Computed values

When Ti4B3C (Cm) is calculated with BLYP (remark: doubtful: it includes the strain energy of another functional's geometry), the energy of mixing from TiB and TiC in the Cmcm structure is 89.00 meV/atom.
When Ti4BC3 (No. 8) is calculated with RPA@r2SCAN (remark: doubtful: the cell and its end members may not have kept one structure), the energy of mixing from TiB and TiC in the Cmcm structure is 340.4 meV/atom.
We ran PBEsol on Ti2BC (No. 38) (remark: doubtful: the cell and its end members may not have kept one structure) and found that its energy of mixing from TiB and TiC in the Cmcm structure is 101.7 meV/atom.